| formula | symmetry | case | theory | result |
|---|---|---|---|---|
| NbTaSr2O7 | Cm | -1.5% biaxial strain in the (001) plane | r2SCAN | d_max from Sr to its first coordination shell 2.552 angstrom; out-of-plane strain normal to (001) 2.067 % |
| Bi2Sr2O7 | Imma | +0.5% biaxial strain in the (010) plane | HSE06 | d_max from Sr to its first coordination shell 2.940 angstrom; out-of-plane strain normal to (010) -0.431 % |
| Cu2SrO3 | Pmmn | - | PBEsol | d_max from Sr to its first coordination shell 2.624 angstrom |
| TiSrF5 | C2/c | at 3 GPa | r2SCAN | d_max from Sr to its first coordination shell 2.532 angstrom; dilatation ΔV/V -11.08 % |
| MgSrBaAs2 | Cmc2_1 | at 0.5 GPa | r2SCAN | d_max from Sr to its first coordination shell 3.349 angstrom; dilatation ΔV/V -1.248 % |
| Cu3SrO4 | Cmmm | -1% uniaxial strain along [010] | r2SCAN | d_max from Sr to its first coordination shell 2.636 angstrom; average Poisson strain 0.300 % |
| Ca3SrTe2S2 | Cmmm | +1.5% biaxial strain in the (001) plane | r2SCAN | d_max from Sr to its first coordination shell 3.217 angstrom; out-of-plane strain normal to (001) -0.860 % |
| CuSrO2 | Cmcm | at 2.5 GPa | r2SCAN | d_max from Sr to its first coordination shell 2.641 angstrom; dilatation ΔV/V -2.583 % |
| CaFe2O4-type In2SrO4 | - | +0.8% biaxial strain in the (001) plane | r2SCAN | d_max from Sr to its first coordination shell 2.765 angstrom; out-of-plane strain normal to (001) -0.700 % |
| AuAgSr2O4 | C2/m | -0.5% biaxial strain in the (100) plane | HSE06 | d_max from Sr to its first coordination shell 2.583 angstrom; out-of-plane strain normal to (100) 0.415 % |
| Al4SrO7 | C2/c | -1% biaxial strain in the (001) plane | r2SCAN | d_max from Sr to its first coordination shell 2.821 angstrom; out-of-plane strain normal to (001) 0.637 % |
| TaSr2NO3 | Cmcm | - | r2SCAN | d_max from Sr to its first coordination shell 2.866 angstrom |
| SrKI3 | Cmcm | at 4 GPa | r2SCAN | d_max from Sr to its first coordination shell 3.181 angstrom; dilatation ΔV/V -15.81 % |
| BaSr2Tl3S3Cl3 | Cm | -1% biaxial strain in the (001) plane | r2SCAN | d_max from Sr to its first coordination shell 2.953 angstrom; out-of-plane strain normal to (001) 0.981 % |
| Sr4ZrPb3O12 | P-1 | +0.8% biaxial strain in the (010) plane | r2SCAN | d_max from Sr to its first coordination shell 2.991 angstrom; out-of-plane strain normal to (010) -0.683 % |
| SnSrO3 | Cmcm | -0.8% uniaxial strain along [100] | r2SCAN | d_max from Sr to its first coordination shell 2.637 angstrom; average Poisson strain 0.135 % |
| CaSr2BaSe4 | Cmmm | +1.5% biaxial strain in the (010) plane | r2SCAN | d_max from Sr to its first coordination shell 3.191 angstrom; out-of-plane strain normal to (010) -0.491 % |
| AuSr2 | Pnnm | +2.4% biaxial strain in the (010) plane | r2SCAN | d_max from Sr to its first coordination shell 3.144 angstrom; out-of-plane strain normal to (010) -2.400 % |
| Ru2SrS4O2 | C2 | +2% biaxial strain in the (001) plane | r2SCAN | d_max from Sr to its first coordination shell 2.477 angstrom; out-of-plane strain normal to (001) -2.500 % |